| crystal | symmetry | case | method | V/N [Å^3/atom] |
|---|---|---|---|---|
| Ir2Au2Ga3Al3 | Pm | - | LDA | 16 |
| WRuO4 | Cmmm | +2.4% biaxial strain in the (001) plane | PBE | 11 |
| Sn3GeSi2N8 | Pm | - | PBE | 14 |
| TiSi2O6 | C2 | - | RPBE | 15 |
| AlBNP | P3m1 | - | PBE+SOC | 12 |
| Ba2YPaO6 | Fm-3m | at 2.5 GPa | PBEsol | 16 |
| CdHgSTe | P3m1 | +1% uniaxial strain along [0001] | Stillinger-Weber (force field) | 29 |
| WMoSe2Te2 | P3m1 | at 3 GPa | LDA | 20 |
| NaLaZr2O6 | Pmm2 | at 3 GPa | PBE | 14 |
| Ru2GeSi | P2_1 | -1.5% uniaxial strain along [010] | PBE | 14 |
| IrAl3 | Pmm2 | - | r2SCAN+rVV10 | 14 |
| Co6IrNi | P-6m2 | - | PBEsol | 11 |